With r2SCAN, we obtain for the Mössbauer hyperfine parameters of 155Gd in Gd(SO₄)(OH) (P2₁/c) an isomer shift against a source in SmPd3 (Gd) of 0.61 mm/s, a quadrupole coupling (Gd) of 4.28 mm/s, a field gradient Vzz (Gd) of 9.73 ×10²¹ V/m² and a field gradient's asymmetry (Gd) of 0.83.

With r2SCAN, we obtain for NbPd2 (Immm) a nearest neighbours (Nb–Pd) of 2.80 Å.